First-principles data

## Na2InAlS4 (space group No. 82)
DFT (PBEsol) results
static dielectric constant: 7.9

## CsClF6 (space group No. 148), biaxially strained by +0.8% in the (0001) plane
r²SCAN+D3(BJ)-ATM results
static dielectric constant: 8.4

## BSb (boron antimonide) (space group No. 136)
DFT (r2SCAN) results
remark: doubtful
static dielectric constant: 10.8

## Cs3KAu2AsP (space group Pm), -2% biaxial strain in the (001) plane
DFT (r2SCAN) results
remark: doubtful
static dielectric constant: 12.3